DFT results

Within optB88-vdW//rev-vdW-DF2, adsorbed IrCl on Ir(111) with preadsorbed O at 9.7 atoms/nm² (1.03 nm² cell) (remark: the same calculation in rev-vdW-DF2 missed its lab check on clean surfaces; the layer rearranges into a higher form than its reference, and a lower one may exist; the search may have missed a lower arrangement of the layer) is found to have a formation energy (against Ir(s), HCl(g) and H2(g)) of 0.09 eV and a change in adsorption energy from the clean surface (positive if weaker) of 0.18 eV.
CH3CH2CC on the Co/Si-terminated (110) surface of CoSi2 was studied in r2SCAN+rVV10//rev-vdW-DF2 (remark: the same calculation in rev-vdW-DF2 missed its lab check), where its formation energy (against CH4(g) and H2(g)) equals 4.36 eV.
Within optB88-vdW//rev-vdW-DF2, MoCp(CO)3 adsorbed on Mo(110) (remark: the same calculation in rev-vdW-DF2 missed its lab check) is found to have a formation energy (against Mo(s), CH4(g), H2O(g) and H2(g)) of 5.42 eV.
Within HSE06 (relaxed in HSE06), O_i in low-density a-InGaZnO4 (ρ = 4.75 g/cm³) (at a site where it rests at charge 0 as a peroxide ion, with O bonded to Ga at 1.90 Å, In at 2.28 Å, and O bonded to Zn at 2.15 Å, In at 2.25 Å, In at 2.26 Å, Fermi level at the conduction band minimum, against ½O2) (remark: a learned potential made the glass; not checked against measurements, and a related check on crystals missed; one site in one model) is found to have a formation energy (charge 0) of 0.87 eV and a formation energy (charge -1) of 0.11 eV.
BBB adsorbed on Si-terminated PtSi(011) (axes b < a < c) was studied in RPBE//rev-vdW-DF2 (remark: the same calculation in rev-vdW-DF2 missed its lab check), where its formation energy (against BH3(g) and H2(g)) equals 0.13 eV.
CH3CH(CH3)C(CH3)CH3/Ru(10-15) was studied in optB88-vdW//rev-vdW-DF2 (remark: the same calculation in rev-vdW-DF2 missed its lab check), where its formation energy (against CH4(g) and H2(g)) equals 2.64 eV.
Within optB88-vdW//rev-vdW-DF2, CH3N(CH2)CH2C(CH3)(O)O adsorbed on Cu(111) (remark: the same calculation in rev-vdW-DF2 missed its lab check) is found to have a formation energy (against CH4(g), NH3(g), H2O(g) and H2(g)) of 5.38 eV.
Within r2SCAN+rVV10//rev-vdW-DF2, Ta(HCl)(NH2)Cl2 adsorbed on the N-terminated (10-11) surface of ε-TaN (remark: the same calculation in rev-vdW-DF2 missed its lab check; some starts fell apart, so it may be short-lived) is found to have a formation energy (against Ta(s), HCl(g), NH3(g) and H2(g)) of -5.88 eV.
the N_O defect in a-In-Ga-Zn-O with a cation ratio of In:Ga:Zn = 1:1:4 (at an O site originally bonded to Zn at 1.99 Å, Zn at 2.03 Å, Zn at 2.04 Å, Zn at 2.09 Å, Fermi level at the conduction band minimum, against ½N2 and ½O2) was studied in HISS (remark: a learned potential made the glass; not checked against measurements, and a related check on crystals missed; one site in one model), where its formation energy (charge +1) equals 6.16 eV and its formation energy (charge -1) equals 3.44 eV.
a Ge vacancy near the interface of pseudomorphic Si0.75Ge0.25 on Si(001) (7.6 Å into the Si0.75Ge0.25 from interface 1, at a site bonded to 2 Ge + 2 Si, Fermi level at the VBM of Si0.75Ge0.25, against Ge) was studied in DFT-HSE06 (remark: one site in one model; a nearby site is lower; a lower state of another sort isn't counted; not checked against measurements), where its formation energy (charge -2) equals 4.58 eV.
AlH/Rh(111) was studied in optB88-vdW//rev-vdW-DF2 (remark: the same calculation in rev-vdW-DF2 missed its lab check), where its formation energy (against Al(s) and H2(g)) equals -1.54 eV.
O-site N in amorphous In-Ga mixed oxide ([In]:[Ga] = 1:5) (at an O site originally bonded to Ga at 1.85 Å, Ga at 1.90 Å, Ga at 1.91 Å, Fermi level at the conduction band minimum, against ½N2 and ½O2) was studied in DD-PBE0 (remark: a learned potential made the glass; not checked against measurements, and a related check on crystals missed; one site in one model), where its formation energy (charge +1) equals 6.32 eV and its formation energy (charge -1) equals 2.03 eV.